DFT results

MACE-MPA-0 (machine-learned potential) run on Ga1 Ti5 (space group Cmmm, orthorhombic) finished: G_H = 31.56 GPa, aggregate Young's modulus Y (VRH) = 86.64 GPa, polycrystalline Poisson's ratio ν (Hill average) = 0.372, longitudinal wave velocity of the polycrystalline aggregate = 5.504 km/s, transverse elastic wave velocity in the polycrystal = 2.482 km/s, Debye characteristic temperature from elastic data = 326.1 K
SevenNet-l3i5 (machine-learned potential) run on Al2 Mo3 Nb2 Ta1 (space group C2, monoclinic) finished: G_H = 74.70 GPa, aggregate Young's modulus Y (VRH) = 197.6 GPa, polycrystalline Poisson's ratio ν (Hill average) = 0.323, longitudinal wave velocity of the polycrystalline aggregate = 5.659 km/s, transverse elastic wave velocity in the polycrystal = 2.895 km/s, Debye characteristic temperature from elastic data = 379.3 K
PET-OMat-S (machine-learned potential) run on TiHfV2N4 (space group P3m1) finished: G_H = 80.20 GPa, aggregate Young's modulus Y (VRH) = 214.7 GPa, elastic stiffness c11 = 325.7 GPa, elastic stiffness c12 = 238.1 GPa, elastic stiffness c13 = 104.6 GPa, elastic stiffness c33 = 448.8 GPa
PET-OMAD-S (machine-learned potential) run on Ge1 Mg1 Se2 (space group P-3m1, trigonal) finished: G_H = 31.64 GPa, aggregate Young's modulus Y (VRH) = 80.46 GPa, elastic stiffness c11 = 92.55 GPa, elastic stiffness c12 = 37.57 GPa, elastic stiffness c13 = 39.50 GPa, elastic stiffness c33 = 111.5 GPa